[unimolecular rate theory on r²SCAN-D4//PBE0-D3(BJ)] gaseous NiO, 10 Pa in 100 Pa of N2 (remark: the same calculation in ωB97M-V missed its lab check on main-group rates; a ground state's spin is unsure): log10 of an upper bound on the summed rates of all one-step unimolecular decomposition channels in s⁻¹ at 100 °C = -50.5, log10 of an upper bound on the summed rates of all one-step unimolecular decomposition channels in s⁻¹ at 200 °C = -38.4, log10 of an upper bound on the summed rates of all one-step unimolecular decomposition channels in s⁻¹ at 300 °C = -30.5, log10 of an upper bound on the summed rates of all one-step unimolecular decomposition channels in s⁻¹ at 400 °C = -25.0
[unimolecular rate theory on r²SCAN-D4//PBE0-D3(BJ)] gaseous Cu(hfac)(vtms), 10 Pa in 100 Pa of N2, hfac: hexafluoroacetylacetonate, vtms: vinyltrimethylsilane, SiC5H12 (remark: the same calculation in ωB97M-V missed its lab check on main-group rates): log10 of an upper bound on the summed rates of all one-step unimolecular decomposition channels in s⁻¹ at 100 °C = -10.6, log10 of an upper bound on the summed rates of all one-step unimolecular decomposition channels in s⁻¹ at 200 °C = -4.1, log10 of an upper bound on the summed rates of all one-step unimolecular decomposition channels in s⁻¹ at 300 °C = 0.1, log10 of an upper bound on the summed rates of all one-step unimolecular decomposition channels in s⁻¹ at 400 °C = 3.0, T(k_tot,upper = 0.01 s⁻¹) for one-step unimolecular decomposition = 245 °C
[unimolecular rate theory on r²SCAN-D4//PBE0-D3(BJ)] gaseous Rh(acac)3, 10 Pa in 100 Pa of N2, acac: acetylacetonate (remark: the same calculation in ωB97M-V missed its lab check on main-group rates): log10 of an upper bound on the summed rates of all one-step unimolecular decomposition channels in s⁻¹ at 100 °C = -18.0, log10 of an upper bound on the summed rates of all one-step unimolecular decomposition channels in s⁻¹ at 200 °C = -11.1, log10 of an upper bound on the summed rates of all one-step unimolecular decomposition channels in s⁻¹ at 300 °C = -5.8, log10 of an upper bound on the summed rates of all one-step unimolecular decomposition channels in s⁻¹ at 400 °C = -1.7, T(k_tot,upper = 0.01 s⁻¹) for one-step unimolecular decomposition = 390 °C
[unimolecular rate theory on PBE0-D3(BJ)] gaseous PtF4, 10 Pa in 100 Pa of N2 (remark: the same calculation in ωB97M-V missed its lab check on main-group rates; spin-orbit coupling is treated only roughly): log10 of an upper bound on the summed rates of all one-step unimolecular decomposition channels in s⁻¹ at 100 °C = -24.1, log10 of an upper bound on the summed rates of all one-step unimolecular decomposition channels in s⁻¹ at 200 °C = -16.1, log10 of an upper bound on the summed rates of all one-step unimolecular decomposition channels in s⁻¹ at 300 °C = -11.0, log10 of an upper bound on the summed rates of all one-step unimolecular decomposition channels in s⁻¹ at 400 °C = -7.5, T(k_tot,upper = 0.01 s⁻¹) for one-step unimolecular decomposition = 665 °C